Q: What does TM give for NaRhS2 (space group R-3m, rhombohedral)?
A: The average volume per atom is 17.4 Å³/atom.

Task: estimate the PET-OMat-S (machine-learned potential) result for ordered Cd0.75Mg0.25Se0.5Te0.5 (space group P3m1, trigonal).
Answer: isotropic shear modulus μ (Hill approximation) 13.80 GPa, Young's modulus (Voigt–Reuss–Hill average) 37.03 GPa, stiffness matrix element C11 58.58 GPa, stiffness matrix element C12 32.08 GPa, stiffness matrix element C13 26.01 GPa and stiffness matrix element C33 66.30 GPa

Q: What does PBEsol give for GaB2N2P (space group I-4m2, tetragonal) (at 6 GPa)?
A: The theoretical Eg is 0.70 eV.

Task: estimate the PBEsol result for ZrRuCu2 (space group P4/mmm, tetragonal).
Answer: heat of formation -0.22 eV/atom

Q: What does PBEsol give for TaZrC2 (space group Pmmn, orthorhombic)?
A: The Debye temperature (elastic) is 636.9 K.

Task: estimate the PBEsol result for cubic LaFeO3.
Answer: theoretical Eg 0.00 eV

Q: What does r²SCAN give for ordered Ba0.75Ca0.25 (space group Fm-3m, cubic)?
A: The average volume per atom is 59.0 Å³/atom.

Task: estimate the HSE06 result for Ca2LuWO6 (space group C2/m, monoclinic).
Answer: average volume per atom 12.8 Å³/atom

Q: What does PBEsol give for MnCuAl (space group P4/nmm, tetragonal)?
A: The density of electronic states g(E) within roughly 0.2 eV on either side of the Fermi level is 0.629 states/eV per atom, the isotropic shear modulus μ (Hill approximation) is 89.59 GPa, the Young's modulus (Voigt–Reuss–Hill average) is 230.2 GPa, the stiffness matrix element C11 is 277.6 GPa, the stiffness matrix element C12 is 130.1 GPa and the stiffness matrix element C13 is 153.5 GPa.

Q: What does r²SCAN give for Hf4Pd (space group I4/mmm, tetragonal) (on the lattice of Ti4Pd) (remark: without LO-TO splitting)?
A: The highest Γ-point phonon frequency is 210 cm-1.

Q: What does HISS+SOC give for Sr2PdAl (space group R3m, rhombohedral)?
A: The theoretical Eg is 0.00 eV.

Q: What does HSEsol give for InBNP (space group R3m)?
A: The average volume per atom is 13.5 Å³/atom.